Calculated properties

| Formula | Space group | Case | Method | Remark | Result |
|---|---|---|---|---|---|
| Be2HgSe3 | Cc | - | PBEsol0 | - | calculated band gap 3.16 eV |
| monoclinic BaGe$_{3}$Te$_{4}$ | Pm | -0.75% biaxial strain parallel to (100) | TASK | - | calculated band gap 0.98 eV |
| rock-salt yttrium monoarsenide | Fm-3m | with the lattice vectors of NpAs | HSE06 hybrid DFT | - | average DOS within approximately ±0.2 eV of the Fermi level 0.060 states/eV per atom |
| tetragonal V$_{3}$Re$_{2}$Al | P4/mmm | with the lattice vectors of V$_{3}$Ta$_{2}$Al | r2SCAN meta-GGA | - | average DOS within approximately ±0.2 eV of the Fermi level 0.647 states/eV per atom; spin polarization P close to the Fermi level 55.86 %; largest atomic spin magnetic moment 1.120 μB |
| rhombohedral AgCuBr$_{6}$ | R-3 | - | r2SCAN meta-GGA | - | ρ$_{calc}$ 5.011 g/cc; mean nearest-neighbour (NN) spacing 2.510 angstrom; unit-cell edge length a 6.653 angstrom; unit-cell parameter c 16.88 angstrom; ⟨d⟩ from the Br site to its 2 NNs 2.567 angstrom |
| orthorhombic Pt$_{3}$Te$_{2}$ | Cmcm | - | PET-OMat-S (machine-learned potential) | - | formation energy -0.11 eV/atom |
| rhombohedral Ti$_{3}$Cr$_{2}$ | R-3m | with the lattice vectors of Ti$_{3}$Mo$_{2}$ | DFT (PBEsol) | - | average DOS within approximately ±0.2 eV of the Fermi level 1.014 states/eV per atom |
| orthorhombic Ga$_{4}$BPAs$_{4}$ | Imm2 | - | GFN1-xTB (tight binding) | - | lowest optical phonon frequency at Γ (imaginary shown as negative) 43.94 cm⁻¹ |
| trigonal In$_{3}$Ga$_{5}$Se$_{5}$S$_{3}$ | P3m1 | -1.5% biaxial strain parallel to (0001) | HSE06+D3(BJ) | - | calculated direct band gap 2.004 eV |
| tetragonal FeCo$_{2}$Ni | P4/mmm | - | DFT (PBEsol) | - | magnetic moment per atom 1.60 Bohr magnetons per atom |
| VCrMnGe | F-43m | - | r2SCAN meta-GGA | doubtful | Debye temperature from elastic constants 500.0 K |
| orthorhombic Ti$_{2}$Pd$_{3}$NiGe$_{3}$ | Amm2 | - | optB88-vdW | - | average DOS within approximately ±0.2 eV of the Fermi level 0.942 states/eV per atom |
| rhombohedral Sn$_{5}$S$_{2}$Se$_{2}$Te | R3m | with the lattice vectors of Pb$_{5}$S$_{2}$Se$_{2}$Te | HSE06 hybrid DFT | - | calculated direct band gap 0.530 eV |
| Ga2SeS | - | sheet | DFT (PBEsol) | doubtful | E$_{vac}$ − E$_{VBM}$ 5.95 eV |
| rhombohedral CdMnSe$_{2}$ | R3m | - | r2SCAN meta-GGA | not the ground state | lowest optical phonon frequency at Γ (imaginary shown as negative) 43.11 cm⁻¹ |
| trigonal Ag$_{2}$C$_{2}$N$_{2}$TeSe | P3m1 | - | MACE-MPA-0 (machine-learned potential) | - | formation energy 0.27 eV/atom |